DFT results

1. bare TiN(100) versus amorphous SiO2 with 4.1 OH per nm², initial uptake of tricarbonyl(trimethylenemethane)ruthenium after the inhibitor pyridine (100 Pa; a layer with a one-molecule gap in each cell wherever it stays), precursor at 10 Pa: transition-state theory on r²SCAN+rVV10 (no better than guessing on published processes) (remark: this method missed its lab check on sticking probabilities; first steps on ideal surfaces, not a film's selectivity; one patch of a glass that a learned potential made; the limits are for a further step that takes 1 s or no time; the reference surface relaxed to a lower form; the slab has a lower form; this approach missed its lab check on selectivity; uptake on TiN(100) may be too low) lower limit of log10 of the uptake rate on TiN(100) over that on SiO2 (250 °C) -13.5, lower limit of log10 of the uptake rate on TiN(100) over that on SiO2 (350 °C) -13.2, upper limit of log10 of the uptake rate on TiN(100) over that on SiO2 (250 °C) -12.0, upper limit of log10 of the uptake rate on TiN(100) over that on SiO2 (350 °C) -7.6